Computed values

orthorhombic Nb2CSi (space group #59), at a pressure of 8 GPa | r2SCAN meta-GGA | V/N: 13.7 Å³/atom
tetragonal Cs2CrCl4 (space group #139) | GGA-PBE | V/N: 32.8 Å³/atom
tetragonal ZnGeSi2N4 (space group #82), -3% [001] uniaxial strain | GGA-PBEsol | length of lattice vector a: 4.744 Å | lattice constant c: 7.888 Å | ρ_calc: 4.680 g/cc | mean distance to the closest neighbouring atom: 1.855 Å | shortest Ge–neighbor distance in the first coordination shell: 2.262 Å | longest Ge–X distance (X = first-shell neighbor): 2.262 Å
rhombohedral GeSb2S4 (space group #160), (0001) plane strained biaxially by -2.4% | r2SCAN meta-GGA (remark: doubtful: the gap is so narrow that the bands may be crossed or inverted) | calculated min. direct gap: 0.242 eV
2H-MoTe2 (space group #194), at a pressure of 1 GPa | rev-vdW-DF2 | length of lattice vector a: 3.517 Å | lattice constant c: 13.85 Å | ρ_calc: 7.860 g/cc | mean distance to the closest neighbouring atom: 2.726 Å | mean bond length between the Te site and its 3 nearest neighbours: 2.726 Å; vs expt.: MoTe2 (P63/mmc) at ambient pressure: density = 7.7 g/cm³; MoTe2 (hexagonal, P63/mmc) at ambient pressure: a = 3.52, c = 13.97 Å
orthorhombic ordered Sn0.25Si0.75O2 (space group #42) | r2SCAN meta-GGA | ρ_calc: 2.302 g/cc | mean distance to the closest neighbouring atom: 1.629 Å | length of lattice vector a: 5.415 Å | lattice constant b: 12.92 Å | lattice constant c: 13.65 Å | mean bond length between the Sn site and its 4 nearest neighbours: 1.906 Å
orthorhombic GaScAl2O6 (space group #51), ordered, space group Pmma, 33% unlike pairs | rSCAN (remark: doubtful: it includes the strain energy of another functional's geometry) | heat of formation: -3.08 eV/atom
rhombohedral K6NbPSe8 (space group #146) | PET-MAD-S 1.6 (machine-learned potential) (remark: without LO-TO splitting) | highest phonon wavenumber at q = 0 (without LO–TO splitting): 414 cm⁻¹
Co5PdNi4 (space group P3m1) | GGA-PBEsol | magnetic moment: 1.13 μB per atom
trigonal ordered Si0.5Ge0.5 (space group #156) | GGA-PBEsol | heat of formation: 0.03 eV/atom
hexagonal NaHgP (space group #186) | PET-OMAD-S (machine-learned potential) | bulk modulus K: 32 GPa
monoclinic ordered Mg0.4Zn0.6O (space group #8), (001) plane strained biaxially by -1.5% | AM05 | me*: 0.25 m₀
η-AuSn4 (space group #68) | GGA-PBE (remark: doubtful) | N(E) within ~0.2 eV of EF: 0.478 states/eV per atom
orthorhombic HfSiO4 (space group #65), (001) plane strained biaxially by -3% | PBE0@PBE | calculated band gap Eg: 4.68 eV; vs expt.: unstrained HfSiO4 (amorphous): band gap = 6.0 eV
tetragonal CsRbCu2Hf2N4 (space group #121), (001) plane strained biaxially by +0.5% | GGA-PBE | εzz (z normal to the (001) plane): -0.217 %
Bi4SeS (space group P3m1) | r2SCAN+rVV10 (remark: doubtful: it includes the strain energy of another functional's geometry) | heat of formation: -0.18 eV/atom
niccolite (NiAs), (0001) plane strained biaxially by -3% | MACE-MPA-0 (machine-learned potential) | E_strain: 23.78 meV atom⁻¹ | average in-plane normal stress (+ tensile, − compressive): -8.037 GPa
orthorhombic ordered PbS0.25Se0.75 (space group #25), initial symmetry Pm | r2SCAN+rVV10 | relative energy E_rel (reference: Pmm2 structure): 0.00 meV atom⁻¹
cubic TiSi3Ge4 (space group #215) | GFN1-xTB (tight binding) | lowest zone-centre optic mode frequency (negative when imaginary): 66.26 cm⁻¹
Hf3TiNb2N6 (space group C2/m), +1.5% uniaxial strain along [001] | r2SCAN meta-GGA | V/N: 11.1 Å³/atom
In6PAs5 (space group Cm) | GGA-PBEsol | calculated band gap Eg: 0.00 eV
Ba3BPO3 (space group P63/mmc) | SevenNet-0 (machine-learned potential) | G_VRH: 23.40 GPa | E_VRH: 59.96 GPa | elastic constant C11: 90.69 GPa | elastic constant C12: 34.47 GPa | elastic constant C13: 26.31 GPa | elastic constant C33: 63.77 GPa
tetragonal Co4Al3C2 (space group #123) | GGA-PBE | V/N: 10.1 Å³/atom
trigonal ZnHg2STe2 (space group #156) | GGA-PBEsol (remark: without LO-TO splitting) | highest phonon wavenumber at q = 0 (without LO–TO splitting): 292 cm⁻¹
cubic perovskite KNiF3 (space group Pm-3m), -0.75% biaxial strain in the (001) plane | GGA-PBE (remark: not the ground state) | magnetic moment: 0.40 μB per atom
orthorhombic ordered GaP0.75Sb0.25 (space group #38) | DFT-LDA | ρ_calc: 4.752 g/cc | mean distance to the closest neighbouring atom: 2.371 Å | length of lattice vector a: 3.931 Å | lattice constant b: 7.878 Å | lattice constant c: 11.14 Å | mean bond length between the Sb site and its 4 nearest neighbours: 2.526 Å
fluorite-type AuGa2 | revPBE | N(E) within ~0.2 eV of EF: 0.306 states/eV per atom | Fermi velocity averaged over the Fermi surface: 11.19 10⁵ m/s
tetragonal SrCaPb2O6 (space group #123) | TPSS (remark: doubtful: it includes the strain energy of another functional's geometry) | heat of formation: -1.56 eV/atom
GeBiSbTe4, 2D slab | r2SCAN meta-GGA (remark: doubtful) | ionization potential (IP): 5.25 eV
hexagonal TiReS4 (space group #187), with the lattice vectors of WReS4 | DFT-LDA | magnetic moment: 0.00 μB per atom
monoclinic ordered MoSe1.25Te0.75 (space group #6), (001) plane strained biaxially by -1% | PBE+D3(BJ) (remark: doubtful) | mean electronic dielectric constant ε∞: 15.81 | direction-averaged n(0): 3.977
rhombohedral Na2Mn3BiO8 (space group #166) | PBE+U | maximum local spin moment: 3.940 μ_B